Calculated properties

Ca6Sc2O [Fm-3m] | DFT-PBEsol | computed energy band gap: 0.00 eV
Al3GaSe6 [Cm], -1.5% biaxial strain in the (001) plane | GLLB-SC | computed energy band gap: 3.09 eV
orthorhombic NiIr₂ [Pnma] | DFT-PBEsol | computed energy band gap: 0.00 eV
monoclinic Ni₃Fe₇ [C2/m], +2% uniaxial strain along [001] | HISS | computed energy band gap: 0.00 eV
cubic InCuIrTi [F4̄3m], -1.6% biaxial strain in the (111) plane | PBEsol+DMFT | computed energy band gap: 0.00 eV
trigonal NbGeC₂ [P3m1], -2% biaxial strain in the (0001) plane | DFT-r2SCAN | computed energy band gap: 0.00 eV
hexagonal Ti₄C₂TeSe [P6̄m2] | DFT-HSE06 | computed energy band gap: 0.00 eV
tetragonal Al₃CuCo₃Ag [P4mm] | PBEsol+DMFT | computed energy band gap: 0.00 eV